{"formula": "LaCu2Ge2", "sg": "I4/mmm", "case": "(102) surface", "xc": "r2SCAN", "surface energy [J/m²]": 1.18}
{"formula": "HfMn6Sn6", "sg": "P6/mmm", "case": "(20-21) surface", "xc": "r2SCAN", "surface energy [J/m²]": 1.00}
{"formula": "B2 PdAl(2 2 1) surface", "sg": "#221", "xc": "r2SCAN", "surface energy [J/m²]": 1.57}
{"formula": "antiperovskite Sc3AlC", "sg": "Pm-3m", "case": "(100) surface", "xc": "r2SCAN", "surface energy [J/m²]": 1.57}